First-principles data

Task: estimate the r2SCAN + T-matrix and Boltzmann transport result for Ag incorporated on the Al sublattice (Ag_Al) in 2H-AlN (charge -2, no free-carrier scattering, 1e20 defects/cm³) (remark: this method missed its lab check on dopants that give free carriers).
Answer: average phonon-defect scattering rate at 2 THz due to the mass difference only 1.4 ns⁻¹, average phonon-defect scattering rate at 3 THz due to the mass difference only 11 ns⁻¹, average phonon-defect scattering rate at 4 THz due to the mass difference only 90 ns⁻¹, average phonon-defect scattering rate at 6 THz due to the mass difference only 170 ns⁻¹, average phonon-defect scattering rate at 8 THz due to the mass difference only 59 ns⁻¹ and average phonon-defect scattering rate at 12 THz due to the mass difference only 67 ns⁻¹

Task: estimate the r2SCAN + T-matrix and Boltzmann transport result for Ti incorporated on the Si sublattice (Ti_Si) in 4H-SiC (4H polytype, quasi-cubic (k) Si site, neutral, 1e20 defects/cm³) (remark: this method missed its lab check).
Answer: average phonon-defect scattering rate at 2 THz due to the mass difference only 0.037 ns⁻¹, average phonon-defect scattering rate at 3 THz due to the mass difference only 0.21 ns⁻¹, average phonon-defect scattering rate at 4 THz due to the mass difference only 0.80 ns⁻¹, average phonon-defect scattering rate at 6 THz due to the mass difference only 7.5 ns⁻¹, average phonon-defect scattering rate at 8 THz due to the mass difference only 58 ns⁻¹ and average phonon-defect scattering rate at 12 THz due to the mass difference only 33 ns⁻¹

Q: What does r2SCAN + T-matrix and Boltzmann transport give for substitutional Ru (Ru_Ge) in α-Ge (neutral, 1e20 defects/cm³) (remark: this method missed its lab check)?
A: The average phonon-defect scattering rate at 0.5 THz due to the mass difference only is 0.0017 ns⁻¹, the average phonon-defect scattering rate at 1 THz due to the mass difference only is 0.033 ns⁻¹, the average phonon-defect scattering rate at 1.5 THz due to the mass difference only is 0.26 ns⁻¹, the average phonon-defect scattering rate at 2 THz due to the mass difference only is 2.6 ns⁻¹, the average phonon-defect scattering rate at 3 THz due to the mass difference only is 3.8 ns⁻¹ and the average phonon-defect scattering rate at 4 THz due to the mass difference only is 1.4 ns⁻¹.

Q: What does r2SCAN + T-matrix and Boltzmann transport give for Sc incorporated on the Hf sublattice (Sc_Hf) in monoclinic HfO2 [#14] (charge -1, no free-carrier scattering, 1e20 defects/cm³) (remark: this method missed its lab check on dopants that give free carriers; the host's anharmonic force constants fit less well than usual)?
A: The average phonon-defect scattering rate at 1.5 THz due to the mass difference only is 0.59 ns⁻¹, the average phonon-defect scattering rate at 2 THz due to the mass difference only is 1.8 ns⁻¹, the average phonon-defect scattering rate at 3 THz due to the mass difference only is 11 ns⁻¹, the average phonon-defect scattering rate at 4 THz due to the mass difference only is 35 ns⁻¹, the average phonon-defect scattering rate at 6 THz due to the mass difference only is 49 ns⁻¹ and the average phonon-defect scattering rate at 8 THz due to the mass difference only is 25 ns⁻¹.